Calculated properties

At the r2SCAN meta-GGA level, Ti₂CaBaO₆ in P4/mmm (-0.8% [110] uniaxial strain) shows a calculated Eg^dir of 2.484 eV.